Simulation summary

## CaSn$_{3}$Ta$_{4}$O$_{14}$ (R-3m, No. 166)
DFT-PBEsol results
remark: doubtful: the cell and its end members may not have kept one structure
energy of mixing from Ca2Ta2O7 and Sn2Ta2O7 in the Fd-3m structure: -4.018 meV/atom